Simulation summary

crystal	case	functional	remark	result
amorphous multicomponent oxide with In, Ga and Zn cations in a mole ratio of 2:1:1	O atom (bonded to 1 In, 1 Ga and 1 Zn; 3.24 Å from the defect) at interstitial H (charge +1; as a hydroxyl; nearest metals In at 2.4 Å, In at 2.5 Å, Ga at 2.6 Å, In at 2.8 Å and In at 3.0 Å)	LAK on r2SCAN geometries	such values missed their lab check; a learned potential made the glass	quadrupole coupling C_Q of ¹⁷O 4.13 MHz
reduced-density amorphous InGaZnO4 (ρ = 5.24 g cm⁻³)	O atom (bonded to 3 In; 3.42 Å from the defect) at an O vacancy (charge +2; the missing O was bonded to 1 In, 1 Ga and 1 Zn; nearest metals In at 2.5 Å, Zn at 2.7 Å, Ga at 2.8 Å, Zn at 3.0 Å and In at 3.1 Å)	DFT (r2SCAN)	such values missed their lab check; a learned potential made the glass	quadrupole coupling C_Q of ¹⁷O -4.53 MHz; field-gradient asymmetry η 0.47
amorphous Ga2O3	O atom (bonded to 3 Ga; 3.25 Å from the defect) at interstitial H (charge +1; as a hydroxyl; nearest metals Ga at 2.2 Å, Ga at 2.3 Å, Ga at 2.6 Å, Ga at 2.9 Å and Ga at 2.9 Å)	LAK on r2SCAN geometries	such values missed their lab check; a learned potential made the glass; includes a lasting rearrangement of the glass	quadrupole coupling C_Q of ¹⁷O 5.04 MHz
amorphous In-Ga mixed oxide with a molar In-to-Ga ratio of 1:1	O atom (bonded to 2 In and 2 Ga; 3.34 Å from the defect) at an O vacancy (charge 0; the missing O was bonded to 3 In and 1 Ga; nearest metals Ga at 1.8 Å, In at 1.8 Å, In at 2.2 Å, In at 2.5 Å and Ga at 3.3 Å)	HSE06 on r2SCAN geometries	such values missed their lab check; a learned potential made the glass	quadrupole coupling C_Q of ¹⁷O 2.91 MHz
amorphous multicomponent oxide with In, Ga and Zn cations in a mole ratio of 4:2:3	O atom (bonded to 3 In; 2.53 Å from the defect) at interstitial H (charge +1; as a hydroxyl; nearest metals In at 2.6 Å, In at 2.6 Å, In at 2.7 Å, Ga at 2.8 Å and In at 3.0 Å)	HSE06 on r2SCAN geometries	such values missed their lab check; a learned potential made the glass	quadrupole coupling C_Q of ¹⁷O 5.99 MHz
amorphous In-Ga-Zn oxide (In:Ga:Zn = 1:3:2)	O atom (neighbours Ga at 1.81 Å (which has 4 O), Zn at 1.98 Å (4 O), Ga at 2.04 Å (5 O); 2.53 Å from the defect) at interstitial H (charge -1; as H on metal; nearest metals Zn at 1.7 Å, Zn at 1.7 Å, Zn at 2.4 Å, Zn at 3.1 Å and In at 3.1 Å)	HSE06 on r2SCAN geometries	such values missed their lab check; a learned potential made the glass; usually not the lowest form at this charge	quadrupole coupling C_Q of ¹⁷O 6.34 MHz; field-gradient asymmetry η 0.21
amorphous multicomponent oxide with In, Ga and Zn cations in a mole ratio of 1:1:2	O atom (bonded to 2 Ga and 1 Zn; 3.37 Å from the defect) at an O vacancy (charge +2; the missing O was bonded to 2 Ga and 1 Zn; nearest metals Zn at 1.9 Å, Ga at 2.2 Å, Zn at 2.5 Å, Zn at 2.6 Å and Ga at 2.9 Å)	LAK on r2SCAN geometries	such values missed their lab check; a learned potential made the glass; includes a lasting rearrangement of the glass	quadrupole coupling C_Q of ¹⁷O 4.90 MHz
amorphous In-Zn mixed oxide with a molar In-to-Zn ratio of 1:3	O atom (bonded to 1 In and 3 Zn at 1.97 to 2.16 Å), defect-free, quenched sample 1	LAK on r2SCAN geometries	such values missed their lab check; a learned potential made the glass	quadrupole coupling C_Q of ¹⁷O 1.32 MHz
amorphous In-Ga-Zn oxide (In:Ga:Zn = 1:2:1)	O atom (neighbours Ga at 1.86 Å (which has 3 O), Ga at 1.89 Å (5 O), Zn at 1.93 Å (4 O); 2.48 Å from the defect) at an O vacancy (charge 0; the missing O was bonded to 2 Ga and 1 Zn; nearest metals Ga at 1.5 Å, Ga at 1.6 Å, Zn at 2.1 Å, Zn at 3.4 Å and Ga at 3.5 Å)	DFT (r2SCAN)	such values missed their lab check; a learned potential made the glass; the sign means little, as η is near 1	quadrupole coupling C_Q of ¹⁷O -5.43 MHz; field-gradient asymmetry η 1
amorphous In-Ga-Zn oxide (In:Ga:Zn = 3:1:1)	O atom (bonded to 3 In and 1 Ga; 3.56 Å from the defect) at interstitial H (charge -1; as H on metal; nearest metals In at 1.8 Å, Ga at 1.8 Å, In at 3.1 Å, Ga at 3.1 Å and In at 3.4 Å)	DFT (r2SCAN)	such values missed their lab check; a learned potential made the glass; usually not the lowest form at this charge	quadrupole coupling C_Q of ¹⁷O 2.81 MHz; field-gradient asymmetry η 0.30
amorphous In-Ga-Zn oxide (In:Ga:Zn = 3:1:2)	O atom (bonded to 1 In and 2 Ga; to 1 In and 3 Ga without the defect; 2.14 Å from the defect) at an O vacancy holding two H (charge +2; as one H on metal and a hydroxyl; the missing O was bonded to 2 In and 1 Ga; nearest metals In at 2.1 Å, In at 2.4 Å, Ga at 2.4 Å, Ga at 3.2 Å and Zn at 3.5 Å)	LAK on r2SCAN geometries	such values missed their lab check; a learned potential made the glass	quadrupole coupling C_Q of ¹⁷O 3.34 MHz
amorphous multicomponent oxide with In, Ga and Zn cations in a mole ratio of 1:1:4	O atom (bonded to 2 In and 2 Zn; 2.91 Å from the defect) at an O vacancy (charge 0; the missing O was bonded to 1 In, 1 Ga and 2 Zn; nearest metals Ga at 1.6 Å, Zn at 1.7 Å, In at 2.4 Å, Zn at 2.6 Å and Zn at 3.3 Å)	HSE06 on r2SCAN geometries	such values missed their lab check; a learned potential made the glass	quadrupole coupling C_Q of ¹⁷O 3.56 MHz
amorphous multicomponent oxide with In, Ga and Zn cations in a mole ratio of 2:1:2	O atom (bonded to 1 In, 2 Ga and 1 Zn; to 2 Ga and 1 Zn without the defect; 3.50 Å from the defect) at an O vacancy (charge 0; the missing O was bonded to 1 In, 1 Ga and 1 Zn; nearest metals Zn at 1.7 Å, In at 1.8 Å, Ga at 2.4 Å, Zn at 2.9 Å and In at 3.2 Å)	HSE06 on r2SCAN geometries	such values missed their lab check; a learned potential made the glass	quadrupole coupling C_Q of ¹⁷O -2.48 MHz
amorphous In-Ga mixed oxide with a molar In-to-Ga ratio of 1:5	O atom (bonded to 3 Ga; 3.04 Å from the defect) at an O vacancy holding two H (charge +2; as one H on metal and a hydroxyl; the missing O was bonded to 3 Ga; nearest metals Ga at 2.0 Å, Ga at 2.2 Å, Ga at 2.6 Å, Ga at 3.2 Å and Ga at 3.4 Å)	LAK on r2SCAN geometries	such values missed their lab check; a learned potential made the glass	quadrupole coupling C_Q of ¹⁷O 4.96 MHz